Computed values

Crystal	Symmetry	Case	Functional	Remark	Result
W2C (tungsten semicarbide)	-	slab model of the (11-20) surface, t ≈ 10 Å, outermost W atoms replaced with Mo	PBEsol	-	mean distance to the nearest neighbour 2.072 Å; height between the outermost atoms 8.949 Å; distance from a replaced site to the nearest atom of the rest of the film 2.035 Å
(100) NbTaTi surface	I4mm, no. 107	t_film = 6.5 Å	r2SCAN	doubtful: the cells may differ in a second way, such as a distortion that only some of them made, so their differences needn't come from the stated change	mean distance to the nearest neighbour 2.757 Å; distance between the film's outermost nuclei 4.810 Å; shortest distance between two atoms 2.721 Å
Ca2AgGaN	P21/m	(010) surface, 7.2 Å film	r2SCAN	-	mean distance to the nearest neighbour 2.217 Å; distance between the film's outermost nuclei 5.815 Å; shortest distance between two atoms 1.857 Å
InGaSb2	I-42d	(110) surface, 13.4 Å film	HSE06	-	mean distance to the nearest neighbour 2.697 Å; distance between the film's outermost nuclei 12.00 Å; shortest distance between two atoms 2.631 Å
(001) Nb2Ti surface	Cmcm, no. 63	t_film = 11.9 Å	r2SCAN	-	mean distance to the nearest neighbour 2.707 Å; distance between the film's outermost nuclei 9.581 Å; shortest distance between two atoms 2.638 Å
(010) NiTaGe surface	Pnma, no. 62	t_film = 7.5 Å	r2SCAN	-	mean distance to the nearest neighbour 2.407 Å; distance between the film's outermost nuclei 6.125 Å; shortest distance between two atoms 2.270 Å
Al3Fe4	-	slab model of the (001) surface, thickness ≈ 10 Å, indexed as {100} in the underlying cubic cell, Ga substituted for the outermost Al	PBEsol	-	mean distance to the nearest neighbour 2.461 Å; height between the outermost atoms 8.053 Å; distance from a replaced site to the nearest atom of the rest of the film 2.463 Å
Ti3Ru	Immm	(010) surface, 8.9 Å film	r2SCAN	-	mean distance to the nearest neighbour 2.565 Å; distance between the film's outermost nuclei 6.756 Å; shortest distance between two atoms 2.511 Å
(101) AgPd3Ti2 surface	P4/mmm, no. 123	t_film = 11.0 Å	PBEsol	-	mean distance to the nearest neighbour 2.612 Å; distance between the film's outermost nuclei 9.937 Å; shortest distance between two atoms 2.483 Å
Pt2HfS3Se3	Cm, no. 8	freestanding sheet, 3 ML	HSE06+D3	-	mean distance to the nearest neighbour 2.443 Å; height between the outermost atoms 15.31 Å; mean spacing of the layers 5.929 Å
ZnTaTiC	-	slab model of the (11-20) surface, slab thickness of about 9 Å, indexed in the ordered cell, Ti atoms nearest the surface replaced with Al	PBEsol	-	mean distance to the nearest neighbour 2.169 Å; height between the outermost atoms 7.697 Å; distance from a replaced site to the nearest atom of the rest of the film 2.068 Å
(11-20) CrMo2VN4 surface	P-6m2, no. 187	t_film = 4.1 Å	r2SCAN	-	mean distance to the nearest neighbour 1.961 Å; distance between the film's outermost nuclei 2.718 Å; shortest distance between two atoms 1.872 Å
(10-10) V2ScB6 surface	P6/mmm, no. 191	t_film = 4.5 Å	r2SCAN	-	mean distance to the nearest neighbour 1.928 Å; distance between the film's outermost nuclei 3.046 Å; shortest distance between two atoms 1.681 Å
(001) B1 yttrium antimonide surface	-	t_film = 9.2 Å	r2SCAN	-	mean distance to the nearest neighbour 3.054 Å; distance between the film's outermost nuclei 6.383 Å; shortest distance between two atoms 2.998 Å
(010) Ga2InScN4 surface	C2/m, no. 12	t_film = 7.8 Å	r2SCAN	-	mean distance to the nearest neighbour 2.072 Å; distance between the film's outermost nuclei 6.585 Å; shortest distance between two atoms 2.011 Å
(010) Al3In2P4Sb surface	Cm, no. 8	t_film = 8.2 Å	HSE06	-	mean distance to the nearest neighbour 2.411 Å; distance between the film's outermost nuclei 7.184 Å; shortest distance between two atoms 2.317 Å
(100) BiCaS2Cl surface	C2/m, no. 12	t_film = 19.7 Å	r2SCAN	-	mean distance to the nearest neighbour 2.646 Å; distance between the film's outermost nuclei 18.37 Å; shortest distance between two atoms 2.450 Å
(101) Pd2La2Ge surface	P4/mbm, no. 127	t_film = 10.6 Å	r2SCAN	-	mean distance to the nearest neighbour 2.731 Å; distance between the film's outermost nuclei 9.470 Å; shortest distance between two atoms 2.546 Å
(100) GaZn2AgO4 surface	I-42m, no. 121	t_film = 7.2 Å	HSE06	-	mean distance to the nearest neighbour 1.899 Å; distance between the film's outermost nuclei 6.768 Å; shortest distance between two atoms 1.785 Å
(110) Zn5Hf4Mg surface	P4/mmm, no. 123	t_film = 6.9 Å	r2SCAN	-	mean distance to the nearest neighbour 2.789 Å; distance between the film's outermost nuclei 5.018 Å; shortest distance between two atoms 2.734 Å
ScTeI	Pmmn, no. 59	freestanding sheet, 2 ML	HSE06+D3	-	mean distance to the nearest neighbour 2.895 Å; height between the outermost atoms 15.20 Å; mean spacing of the layers 8.842 Å
monoclinic ZrO2	P21/c	(110) surface, 7.3 Å film	HSE06	-	mean distance to the nearest neighbour 2.014 Å; distance between the film's outermost nuclei 5.668 Å; shortest distance between two atoms 1.932 Å
BiInO3	Pna21	(010) surface, 5.6 Å film	HSE06	-	mean distance to the nearest neighbour 2.106 Å; distance between the film's outermost nuclei 4.729 Å; shortest distance between two atoms 2.071 Å
Bi2O2S (bismuth oxysulfide)	Pnnm, no. 58	(001)-oriented surface, t_film = 9.5 Å	HSE06	-	mean distance to the nearest neighbour 2.261 Å; distance between the film's outermost nuclei 7.802 Å; shortest distance between two atoms 2.089 Å
Sr3As2 (strontium arsenide)	Immm, no. 71	(010)-oriented surface, t_film = 11.9 Å	HSE06	-	mean distance to the nearest neighbour 3.058 Å; distance between the film's outermost nuclei 9.432 Å; shortest distance between two atoms 2.962 Å
BSe (boron monoselenide)	Fmm2, no. 42	freestanding sheet, 3 ML	HSE06+D3	-	mean distance to the nearest neighbour 1.893 Å; height between the outermost atoms 18.39 Å; mean spacing of the layers 7.414 Å
(11-20) AgK2Rb3Sb2 surface	R-3m, no. 166	t_film = 9.1 Å	r2SCAN	-	mean distance to the nearest neighbour 3.200 Å; distance between the film's outermost nuclei 6.690 Å; shortest distance between two atoms 2.668 Å
Nb2GaC (niobium gallium carbide)	R-3m, no. 166	(11-20)-oriented surface, t_film = 9.4 Å	r2SCAN	-	mean distance to the nearest neighbour 2.295 Å; distance between the film's outermost nuclei 7.838 Å; shortest distance between two atoms 2.091 Å
(100) Ga3CuNd surface	I4mm, no. 107	t_film = 4.2 Å	PBEsol	-	mean distance to the nearest neighbour 2.587 Å; distance between the film's outermost nuclei 2.372 Å; shortest distance between two atoms 2.463 Å
(10-10) Al3Cu2PtZr3 surface	P-62m, no. 189	t_film = 22.7 Å	r2SCAN	-	mean distance to the nearest neighbour 2.590 Å; distance between the film's outermost nuclei 21.55 Å; shortest distance between two atoms 2.466 Å
(0001) Cu3Rh3Ir surface	P63/m, no. 176	t_film = 6.5 Å	r2SCAN	-	mean distance to the nearest neighbour 2.564 Å; distance between the film's outermost nuclei 4.312 Å; shortest distance between two atoms 2.522 Å
Mg3N2 (magnesium nitride)	R-3c, no. 167	(11-20)-oriented surface, t_film = 5.4 Å	HSE06	-	mean distance to the nearest neighbour 2.012 Å; distance between the film's outermost nuclei 4.307 Å; shortest distance between two atoms 1.934 Å